First-principles data

Q: What does DFT-r2SCAN give for FeNi3B2 (Fmm2)?
A: The interband ε2 (0.5 eV) is 70, the interband ε2 (0.75 eV) is 47, the interband ε2 (1 eV) is 34, the interband ε2 (1.25 eV) is 27, the interband ε2 (1.5 eV) is 26 and the interband ε2 (2 eV) is 22.

Q: What does DFT-r2SCAN give for tetragonal GaPd$_{2}$Mg$_{2}$Sc$_{5}$ (P4/mbm)?
A: The interband ε2 (3 eV) is 8.9 and the interband ε2 (5 eV) is 10.

Q: What does r2SCAN+rVV10 give for monoclinic Bi$_{5}$Au$_{2}$Ca$_{4}$ (P2/m)?
A: The interband ε2 (3 eV) is 8.1 and the interband ε2 (5 eV) is 6.5.

Task: estimate the DFT-r2SCAN result for monoclinic V$_{2}$NiSe$_{4}$ (C2/m).
Answer: interband ε2 (0.5 eV) 11, interband ε2 (0.75 eV) 11, interband ε2 (1 eV) 16, interband ε2 (1.25 eV) 16, interband ε2 (1.5 eV) 16 and interband ε2 (2 eV) 11

Q: What does DFT-r2SCAN give for hexagonal Zn$_{4}$ScGd (P6/mmm)?
A: The interband ε2 (0.5 eV) is 33, the interband ε2 (0.75 eV) is 32, the interband ε2 (1 eV) is 35, the interband ε2 (1.25 eV) is 27, the interband ε2 (1.5 eV) is 22 and the interband ε2 (2 eV) is 12.

Q: What does DFT-r2SCAN give for orthorhombic Al$_{2}$Pd$_{2}$Ir (Cmmm)?
A: The interband ε2 (0.5 eV) is 16, the interband ε2 (0.75 eV) is 7.8, the interband ε2 (1 eV) is 16, the interband ε2 (1.25 eV) is 24, the interband ε2 (1.5 eV) is 23 and the interband ε2 (2 eV) is 16.

Task: estimate the r2SCAN+rVV10 result for trigonal Sn$_{4}$SbTe$_{7}$ (P-3m1).
Answer: interband ε2 (0.5 eV) 55, interband ε2 (0.75 eV) 23, interband ε2 (1 eV) 9.8, interband ε2 (1.25 eV) 9.8, interband ε2 (1.5 eV) 15 and interband ε2 (2 eV) 31

Task: estimate the DFT-r2SCAN result for V$_{2}$GeC MAX phase.
Answer: interband ε2 (0.5 eV) 30, interband ε2 (0.75 eV) 53, interband ε2 (1 eV) 50, interband ε2 (1.25 eV) 34, interband ε2 (1.5 eV) 23 and interband ε2 (2 eV) 19

Task: estimate the DFT-r2SCAN result for tetragonal InNbTa (I4mm).
Answer: interband ε2 (3 eV) 17 and interband ε2 (5 eV) 14

Task: estimate the r2SCAN+rVV10 result for ScZrTe3 (C2/m).
Answer: interband ε2 (3 eV) 8.9 and interband ε2 (5 eV) 7.5

Task: estimate the DFT-r2SCAN result for hexagonal Ga$_{3}$Rh$_{2}$La$_{3}$ (P-62m).
Answer: interband ε2 (3 eV) 12 and interband ε2 (5 eV) 5.7

Task: estimate the DFT-r2SCAN result for LaNiAl4 (Cmcm).
Answer: interband ε2 (3 eV) 17 and interband ε2 (5 eV) 8.7

Q: What does DFT-r2SCAN give for Y2AgZn3Al4 (P-4m2)?
A: The interband ε2 (3 eV) is 16 and the interband ε2 (5 eV) is 7.0.

Task: estimate the DFT-r2SCAN result for orthorhombic Zr$_{2}$HfO (Pnna).
Answer: interband ε2 (0.5 eV) 29, interband ε2 (0.75 eV) 25, interband ε2 (1 eV) 28, interband ε2 (1.25 eV) 28, interband ε2 (1.5 eV) 25 and interband ε2 (2 eV) 20

Task: estimate the DFT-r2SCAN result for hexagonal AlScCa (P6$_{3}$/mmc).
Answer: interband ε2 (0.5 eV) 26, interband ε2 (0.75 eV) 39, interband ε2 (1 eV) 51, interband ε2 (1.25 eV) 38, interband ε2 (1.5 eV) 25 and interband ε2 (2 eV) 16

Q: What does DFT-r2SCAN give for orthorhombic Sn$_{7}$Ru$_{2}$Y$_{3}$ (Cmmm)?
A: The interband ε2 (3 eV) is 16 and the interband ε2 (5 eV) is 9.9.

Q: What does DFT-r2SCAN give for orthorhombic Al$_{2}$ZnAu$_{2}$ (Pmmn)?
A: The interband ε2 (3 eV) is 13 and the interband ε2 (5 eV) is 4.2.

Q: What does DFT-r2SCAN give for Sc2Ir12Si7 (P-6)?
A: The interband ε2 (0.5 eV) is 41, the interband ε2 (0.75 eV) is 32, the interband ε2 (1 eV) is 26, the interband ε2 (1.25 eV) is 31, the interband ε2 (1.5 eV) is 33 and the interband ε2 (2 eV) is 24.

Task: estimate the DFT-r2SCAN result for orthorhombic InAu$_{4}$Zr (Cmmm).
Answer: interband ε2 (0.5 eV) 18, interband ε2 (0.75 eV) 22, interband ε2 (1 eV) 33, interband ε2 (1.25 eV) 33, interband ε2 (1.5 eV) 27 and interband ε2 (2 eV) 25

Q: What does DFT-r2SCAN give for monoclinic In$_{5}$Ru$_{2}$Zr$_{4}$ (P2/m)?
A: The interband ε2 (0.5 eV) is 66, the interband ε2 (0.75 eV) is 44, the interband ε2 (1 eV) is 40, the interband ε2 (1.25 eV) is 36, the interband ε2 (1.5 eV) is 31 and the interband ε2 (2 eV) is 22.

Task: estimate the DFT-r2SCAN result for cubic InCuCoTi (F-43m).
Answer: interband ε2 (0.5 eV) 54, interband ε2 (0.75 eV) 50, interband ε2 (1 eV) 37, interband ε2 (1.25 eV) 28, interband ε2 (1.5 eV) 24 and interband ε2 (2 eV) 14

Task: estimate the DFT-r2SCAN result for tetragonal In$_{2}$Pt$_{9}$Mg (P4/mmm).
Answer: interband ε2 (0.5 eV) 50, interband ε2 (0.75 eV) 35, interband ε2 (1 eV) 34, interband ε2 (1.25 eV) 27, interband ε2 (1.5 eV) 27 and interband ε2 (2 eV) 39

Task: estimate the DFT-r2SCAN result for tetragonal In$_{3}$La$_{5}$O (I4/mcm).
Answer: interband ε2 (0.5 eV) 58, interband ε2 (0.75 eV) 38, interband ε2 (1 eV) 37, interband ε2 (1.25 eV) 30, interband ε2 (1.5 eV) 20 and interband ε2 (2 eV) 15

Task: estimate the r2SCAN+rVV10 result for Sc3SnTe2 (C2/m).
Answer: interband ε2 (0.5 eV) 2.5, interband ε2 (0.75 eV) 5.7, interband ε2 (1 eV) 9.1, interband ε2 (1.25 eV) 12, interband ε2 (1.5 eV) 13 and interband ε2 (2 eV) 13

Q: What does DFT-r2SCAN give for tetragonal Au$_{3}$RuSc$_{4}$ (P4/mmm)?
A: The interband ε2 (3 eV) is 9.0 and the interband ε2 (5 eV) is 8.8.

Task: estimate the DFT-r2SCAN result for RhGa2Ge (Cmcm).
Answer: interband ε2 (3 eV) 19 and interband ε2 (5 eV) 12

Task: estimate the DFT-r2SCAN result for hexagonal AlZnZr$_{4}$N$_{2}$ (P-6m2).
Answer: interband ε2 (3 eV) 13 and interband ε2 (5 eV) 6.8

Task: estimate the DFT-r2SCAN result for orthorhombic Au$_{3}$Pd$_{4}$Y (Pmma).
Answer: interband ε2 (0.5 eV) 69, interband ε2 (0.75 eV) 39, interband ε2 (1 eV) 28, interband ε2 (1.25 eV) 25, interband ε2 (1.5 eV) 23 and interband ε2 (2 eV) 17

Q: What does r2SCAN+rVV10 give for rhombohedral La$_{8}$P$_{3}$S$_{5}$ (R-3m)?
A: The interband ε2 (0.5 eV) is 5.7, the interband ε2 (0.75 eV) is 1.5, the interband ε2 (1 eV) is 0.58, the interband ε2 (1.25 eV) is 0.46, the interband ε2 (1.5 eV) is 0.43 and the interband ε2 (2 eV) is 0.87.

Q: What does DFT-r2SCAN give for Pd8GaAs2 (Immm)?
A: The interband ε2 (3 eV) is 12 and the interband ε2 (5 eV) is 6.6.

Q: What does DFT-r2SCAN give for tetragonal Ga$_{4}$AgPt$_{3}$Ba$_{2}$ (P-4m2)?
A: The interband ε2 (3 eV) is 7.5 and the interband ε2 (5 eV) is 5.5.

Task: estimate the DFT-r2SCAN result for tetragonal IrNi$_{2}$YB (P4/mmm).
Answer: interband ε2 (3 eV) 13 and interband ε2 (5 eV) 7.7